First-principles data

With HSE06 (partly with r2SCAN force constants) + T-matrix and Boltzmann transport, we obtain for La substituting for Ga in GaN (neutral, 1e20 defects/cm³, 300 K, relaxation-time approximation) (remark: the same calculation in r2SCAN missed its lab check; from a small supercell, whose images affect the defect strongly) an upper cutoff frequency for 50% of the cumulative phonon thermal conductivity of 3.3 THz and a MFP below which phonons contribute 50% of the lattice thermal conductivity of 140 nm.

With r2SCAN + T-matrix and Boltzmann transport, we obtain for Hf substituting for Si in zinc-blende Ge0.5Si0.5 (ordered model, neutral, 1e20 defects/cm³, 300 K, relaxation-time approximation) (remark: this method missed its lab check; the real, disordered material conducts heat much less well) an upper cutoff frequency for 50% of the cumulative phonon thermal conductivity of 1.4 THz and a MFP below which phonons contribute 50% of the lattice thermal conductivity of 140 nm.

With HSE06 (partly with r2SCAN force constants) + T-matrix and Boltzmann transport, we obtain for H in an interstitial position in 4H-SiC (4H polytype, charge +1, no free-carrier scattering, 1e20 defects/cm³, 300 K, relaxation-time approximation) (remark: the same calculation in r2SCAN missed its lab check on dopants that give free carriers; the defect's scattering is probably a little low; rough, as an atom is too loosely held to be harmonic) an upper cutoff frequency for 50% of the cumulative phonon thermal conductivity of 3.5 THz and a MFP below which phonons contribute 50% of the lattice thermal conductivity of 430 nm.

Calculations on Be substituting for Al in AlN (charge -1, no free-carrier scattering, 1e20 defects/cm³, 300 K, relaxation-time approximation) with PBEsol (partly with r2SCAN force constants) + T-matrix and Boltzmann transport (remark: the same calculation in r2SCAN missed its lab check on dopants that give free carriers; the defect's scattering is probably a little low) yield an upper cutoff frequency for 50% of the cumulative phonon thermal conductivity of 4.3 THz and a MFP below which phonons contribute 50% of the lattice thermal conductivity of 370 nm.

Calculations on Ga substituting for B in cubic BN (neutral, 1e20 defects/cm³, 300 K, relaxation-time approximation) with PBEsol (partly with r2SCAN force constants) + T-matrix and Boltzmann transport (remark: the same calculation in r2SCAN missed its lab check) yield an upper cutoff frequency for 50% of the cumulative phonon thermal conductivity of 11 THz and a MFP below which phonons contribute 50% of the lattice thermal conductivity of 84 nm.

With PBEsol (partly with r2SCAN force constants) + T-matrix and Boltzmann transport, we obtain for Sn on Al's site in zinc-blende AlP [F-43m] (charge +1, no free-carrier scattering, 1e20 defects/cm³, 300 K, relaxation-time approximation) (remark: the same calculation in r2SCAN missed its lab check on dopants that give free carriers; the defect's scattering is probably a little low) an upper cutoff frequency for 50% of the cumulative phonon thermal conductivity of 3.3 THz and a MFP below which phonons contribute 50% of the lattice thermal conductivity of 80 nm.

Calculations on F substituting for As in AlAs (charge +2, F relaxed off the site, no free-carrier scattering, 1e20 defects/cm³, 300 K, relaxation-time approximation) with PBEsol (partly with r2SCAN force constants) + T-matrix and Boltzmann transport (remark: the same calculation in r2SCAN missed its lab check on dopants that give free carriers; the defect's scattering is probably a little low) yield an upper cutoff frequency for 50% of the cumulative phonon thermal conductivity of 1.2 THz and a MFP below which phonons contribute 50% of the lattice thermal conductivity of 330 nm.

Calculations on Si substituting for Ga in GaInZnO4 [R3m, no. 160] (ordered model, charge +1, no free-carrier scattering, 1e20 defects/cm³, 300 K, relaxation-time approximation) with r2SCAN + T-matrix and Boltzmann transport (remark: this method missed its lab check on dopants that give free carriers; the defect's scattering is probably a little low; the real, disordered material conducts heat much less well) yield an upper cutoff frequency for 50% of the cumulative phonon thermal conductivity of 1.7 THz and a MFP below which phonons contribute 50% of the lattice thermal conductivity of 190 nm.